First-principles data

Ti2SiN (space group No. 194) by LDA → enthalpy of formation -1.51 eV per atom
Al3GaIn3P7 (space group No. 160) by r²SCAN → enthalpy of formation -0.52 eV per atom
W3Nb2TaC3 (space group No. 156) by r²SCAN → enthalpy of formation -0.36 eV per atom
Al3PAs2 (space group No. 139) by HSE06 (remark: doubtful: it includes the strain energy of another functional's geometry) → enthalpy of formation -0.30 eV per atom
SnInMn (space group No. 107) by r²SCAN → enthalpy of formation 0.10 eV per atom
MgHg5S4Te2 (space group No. 156) by MACE-MPA-0 (machine-learned potential) → enthalpy of formation -0.33 eV per atom
AuCuBaF6 (space group No. 5) by r2SCAN-L (remark: doubtful: it includes the strain energy of another functional's geometry) → enthalpy of formation -2.20 eV per atom
GeSnSe2 (space group No. 123) by HSE06 → enthalpy of formation -0.23 eV per atom